crystal & symmetry & functional & density of states within about 0.4 eV of the Fermi energy [states/eV per atom] \\
\hline
HfZrTi2Ge2Si6 & C2 & AM05 & 0.361 \\